Calculated properties

Within DFT-r2SCAN, Fe3PtNi4 in R-3m is found to have a density of states within about 0.4 eV of the Fermi energy of 0.774 states/eV per atom, a spin polarisation in the vicinity of the Fermi level of -66.42 % and a maximum spin magnetic moment on a single atom of 3.059 μB.
An Al dopant on a Se site in beta-InSe (1 of 16 replaced) was studied in optB86b-vdW (remark: doubtful: the moment doesn't fit the electron count, so bands are partly filled on this k-mesh), where its net spin magnetic moment per cell equals 0.676 μB and its maximum spin magnetic moment on a single atom equals 0.059 μB.
Within DFT-PBEsol, a Ga dopant on a Si site in pyrochlore-type In2O7Si2 (1 of 8 replaced) is found to have a substitution energy of 4.55 eV.
The (001) surface of YIrGa in Pnma (7.7 Å film) was studied in DFT-r2SCAN, where its density of states within about 0.2 eV of the Fermi energy equals 0.825 states/eV per atom.
Within DFT-HSE06, BrK5O2Pd in P4/mmm is found to have a theoretical largest gap near E_F of 1.660 eV and a theoretical energy gap between occupied and unoccupied states of 1.660 eV.
A neutral vacant Co site (site 1 of 2) in BiCo2MgO6 in R3 (40-atom supercell, referenced to the pure elements) was studied in DFT-PBEsol, where its formation enthalpy equals 2.68 eV.
A neutral vacant Sn site (site 3 of 3) in Ag3AlSn4Sr2 in P-4m2 (30-atom supercell, referenced to the pure elements) was studied in DFT-HSE06 (remark: doubtful: it includes the strain energy of another functional's geometry), where its formation enthalpy equals 1.40 eV.
Within DFT-r2SCAN, a neutral vacant Ni site in Bi2Ni3Se2 in I213 (28-atom supercell, referenced to the pure elements) is found to have a formation enthalpy of 0.33 eV.